DFT results

Compound  Symmetry  System  Functional  Remark  Result
In2GaAlO6  P-6m2  +2.4% uniaxial deformation along [0001]  GGA-PBEsol  -  E_strain 4.100 meV/atom; uniaxial normal stress (compression negative) 5.125 GPa
ScBN2  Pna2_1  under 5 GPa pressure  PET-OMAD-S (machine-learned potential)  -  relative enthalpy ΔH vs. the P3m1 polymorph -485.1 meV/atom
MgZnHf2O6  R3  lattice fixed to that of MgZnGe2O6  SevenNet-l3i5 (machine-learned potential)  -  bulk modulus B0 260 GPa
Li5Sn2Ni5O12  C2  -  PBE+U  -  length of lattice vector a 5.211 angstrom; lattice constant b 9.053 angstrom; cell length c 9.952 angstrom; interaxial angle β in the conventional cell 100.6 °
MgZn2S3  P3m1  -  HSE06@PBE  -  calculated energy gap 3.54 eV
3R-MoS2  -  under 0.5 GPa pressure  GFN1-xTB (tight binding)  doubtful: it relaxed to a cell whose proportions differ from the given one's by over 8%  calculated energy gap 1.07 eV
InGaSeTe  Fmmm  -  r²SCAN  doubtful: the gap is so narrow that the bands may be crossed or inverted  calculated minimum vertical band gap 0.066 eV
CuSbI4  P2/m  -  PBEsol+D3  -  average volume per atom 32.9 Å3/atom